Iodine diffusing interstitially in orthorhombic TiSi₂ (titanium disilicide) (Cmcm) (resting state: I_Si + kicked-out Si) was studied in RPBE on rescaled r²SCAN geometries (remark: not checked against measurements; the lowest interstitial has a host atom off its site, which may take a high barrier to reach; the small cell strains the interstitial, raising its energy; the small cell strains the saddle, raising its energy; a lower path may have been missed; reaching this path from the most stable site may cost more), where its classical (010) in-plane migration barrier (no ZPE) equals 2.11 eV and its ZPE-corrected (010) in-plane migration barrier (ZPE from r2SCAN) equals 2.10 eV.